When rhombohedral Sc$_{8}$P$_{3}$Te$_{3}$S (space group R$\bar{3}$m) is calculated with hybrid DFT (HSE06), the density of states N(E) averaged over approximately E$_{F}$ ± 0.4 eV is 0.384 states/eV per atom.